DFT results

Ni2HfO3(O2) (Pnnm) was studied in HSE06 hybrid DFT, where its computed energy band gap equals 4.30 eV.